- β-acetonitrile (C₂H₃N), at 2 GPa: GLLB-SC calculated band gap 9.23 eV
- CsPdC₂N₂Br (I4/mmm), at 8 GPa: r²SCAN0 calculated band gap 2.69 eV
- RuCo₃Ge₃Si (R3): optB86b-vdW calculated band gap 0.00 eV
- Sn2SiGe2 (R3m), -1.2% biaxial strain in the (0001) plane: GGA-PBEsol calculated band gap 0.00 eV
- NiPtTe10 (C2/m): r²SCAN calculated band gap 0.00 eV
- RbHgTlCl6 (P312): HSE12s calculated band gap 3.47 eV
- SrAg4Ge3 (P4/mmm): r²SCAN calculated band gap 0.00 eV
- shcherbinaite (V₂O₅): WC calculated band gap 1.65 eV; vs experiment: band gap = 2.2 eV